DFT results

cubic Na(110) grown on cubic Co2FeGa(110); r²SCAN+rVV10; work of separation 1.43 J m⁻²; closest atomic contact across the interface 2.79 Å; ΔΦ (Na relative to Co2FeGa) -1.71 eV